Calculated properties

## BaTiF6 (11-20)/GaS (0001) interface
r²SCAN+rVV10 results
work of separation (WoS): 0.194 J/m²
minimum interfacial distance: 2.98 Å
interfacial dipole energy: 0.0216 eV

## LaSnBi (Cmcm)
r2SCAN results
volume per atom: 31.6 Å3/atom

## CdGa2SnAs4 (I-4)
r2SCAN results
heat of formation: -0.31 eV atom⁻¹

## Pm-3m ScPt3(110) on F-43m ZnSe(110)
r²SCAN+rVV10 results
remark: this method failed a lab check: work of separation
work of separation (WoS): 1.76 J/m²

## F-43m ZnS(110) on C2/c SnNb2O6(100)
r²SCAN+rVV10 with HSE06 band edges results
valence band offset E_v(ZnS) − E_v(SnNb2O6): 0.237 eV
conduction band offset E_c(ZnS) − E_c(SnNb2O6): 1.16 eV

## Fm-3m LiH(100) on P21/m Bi2In4S9(101), fit 2
r²SCAN+rVV10 with HSE06 band edges results
valence band offset E_v(LiH) − E_v(Bi2In4S9): 0.216 eV
conduction band offset E_c(LiH) − E_c(Bi2In4S9): 1.87 eV

## Zr (0001)/FeSe2 (010) interface, lattice match 3
r²SCAN+rVV10 results
remark: this method failed a lab check: work of separation
work of separation (WoS): 3.50 J/m²

## Gd2Ti2O7 (100) on Ba3SiO5 (001)
r²SCAN+rVV10 with HSE06 band edges results
remark: 4f levels left out
valence band offset E_v(Gd2Ti2O7) − E_v(Ba3SiO5): -1.80 eV
conduction band offset E_c(Gd2Ti2O7) − E_c(Ba3SiO5): -2.25 eV

## Bi2O2Se (112) on SrWO4 (101)
r²SCAN+rVV10 with HSE06 band edges results
valence band offset E_v(Bi2O2Se) − E_v(SrWO4): 2.50 eV
conduction band offset E_c(Bi2O2Se) − E_c(SrWO4): -2.50 eV

## Li (100)/Cr5B3 (101) interface, lattice match 3
r²SCAN+rVV10 results
work of separation (WoS): 2.65 J/m²
minimum interfacial distance: 2.09 Å
ΔΦ (Li relative to Cr5B3): -1.83 eV

## ZnxCd1−xSe (x = 0.375)/Zn0.5625Cd0.4375Se0.625Te0.375 heterojunction, (001) orientation, at the in-plane lattice constant of InP
HSE06 + SOC results
conduction band offset E_c(Zn0.5625Cd0.4375Se0.625Te0.375) − E_c(Zn0.375Cd0.625Se): 0.327 eV
valence band offset E_v(Zn0.375Cd0.625Se) − E_v(Zn0.5625Cd0.4375Se0.625Te0.375): -0.534 eV
computed E_g(Zn0.375Cd0.625Se): 1.62 eV
computed E_g(Zn0.5625Cd0.4375Se0.625Te0.375): 1.41 eV

## Ba2OTe (001) on CaO (100)
r²SCAN+rVV10 with HSE06 band edges results
valence band offset E_v(Ba2OTe) − E_v(CaO): 0.911 eV
conduction band offset E_c(Ba2OTe) − E_c(CaO): -1.99 eV

## Imma Ca3GeO(001) on Fm-3m Na2S(110)
r²SCAN+rVV10 with HSE06 band edges results
valence band offset E_v(Ca3GeO) − E_v(Na2S): 3.77 eV
conduction band offset E_c(Ca3GeO) − E_c(Na2S): 0.797 eV

## Fm-3m PbTe(111) on F-43m GaAs(111)A, fit 3
r²SCAN+rVV10 results
work of separation (WoS): 0.649 J/m²
minimum interfacial distance: 2.71 Å
interfacial dipole energy: -0.364 eV

## Sc4AlN3 (P63/mmc), wavelength: 450, thickness: 10
r²SCAN, for the best-conducting or the mean polarisation results
remark: above a zero of ε1 at 2.12 eV that is too damped to count
E_pl of the lowest plasmon mode (best-conducting or average polarization): 13.38 eV

## YNiBi (110) on CuInSe2 (110)
r²SCAN+rVV10 with HSE06 band edges results
valence band offset E_v(YNiBi) − E_v(CuInSe2): 0.685 eV
conduction band offset E_c(YNiBi) − E_c(CuInSe2): 0.162 eV

## ZrN on InP(001)
r2SCAN results
interfacial energy per unit area (γ_int): 1.30 J/m²

## CaFI/WTeSe van der Waals heterostructure
r²SCAN+rVV10 with HSE06 band edges results
remark: this method failed a lab check: barrier for holes
valence band offset E_v(WTeSe) − E_v(CaFI): 1.66 eV

## TiRu (100)/Co2B (110) interface
r²SCAN+rVV10 results
work of separation (WoS): 5.03 J/m²
minimum interfacial distance: 2.08 Å

## LaOCl/GeSe van der Waals heterostructure
r²SCAN+rVV10 results
interlayer binding energy: 13.6 meV/Å^2
separation between the two sheets: 3.28 Å
interface dipole potential step: -0.124 eV

## V4C3 (Cmmm)
r2SCAN results
net magnetic moment μ: 0.00 μ_B/atom

## Pr3NiTe (P21/m)
r2SCAN results
B_0: 50 GPa

## AlSb (110)/GdGaO3 (100) interface
r²SCAN+rVV10 results
work of separation (WoS): 1.12 J/m²
minimum interfacial distance: 1.74 Å
interfacial dipole energy: 0.437 eV

## P-3m1 Ta2C(01-11) on Pnma Ir3Si4(100)
r²SCAN+rVV10 results
work of separation (WoS): 3.58 J/m²
minimum interfacial distance: 2.15 Å
ΔΦ (Ta2C relative to Ir3Si4): 0.0571 eV

## InxGa1−xSb (x = 0.5)/InSb heterojunction, (001) orientation, at the in-plane lattice constant of In0.8125Al0.1875Sb
HSE06 + SOC results
remark: a layer has next to no gap
conduction band offset E_c(InSb) − E_c(In0.5Ga0.5Sb): 0.0664 eV
valence band offset E_v(In0.5Ga0.5Sb) − E_v(InSb): 0.0478 eV
computed E_g(In0.5Ga0.5Sb): -0.0167 eV
computed E_g(InSb): 0.0975 eV

## Fm-3m BaF2(111) on Fd-3m Si(110), fit 2
r²SCAN+rVV10 with HSE06 band edges results
valence band offset E_v(BaF2) − E_v(Si): -5.84 eV
conduction band offset E_c(BaF2) − E_c(Si): 1.88 eV

## Mn4CoNi3Ge4 (Pm)
r2SCAN results
remark: the magnetic order is undecided
net magnetic moment μ: 0.00 μ_B/atom

## Ag (110)/Ag2BaGeS4 (110) interface, lattice match 2
r²SCAN+rVV10 results
minimum interfacial distance: 2.50 Å
interfacial dipole energy: -0.00195 eV

## TiAl (110)/ZrSiO4 (100) interface
r²SCAN+rVV10 results
remark: this method failed a lab check: work of separation
work of separation (WoS): 1.30 J/m²

## InAlAs2 (001) contacted by PdSi
r²SCAN with HSE06 band edges results
remark: this method failed a lab check: a barrier's change between two contacts on one III–V crystal; this method failed a lab check: a barrier's change between two nitrides or other such compounds on Si or Ge
E_c − E_F at the interface: 0.713 eV
E_F − E_v at the interface: 0.647 eV

## TiC (100)/Ga2AsP (100) [zincblende (110)] interface
r²SCAN+rVV10 results
minimum interfacial distance: 1.83 Å
interfacial dipole energy: 0.515 eV

## TaRuSb (110) on Cu2O (110)
r²SCAN+rVV10 with HSE06 band edges results
valence band offset E_v(TaRuSb) − E_v(Cu2O): 1.17 eV
conduction band offset E_c(TaRuSb) − E_c(Cu2O): 0.469 eV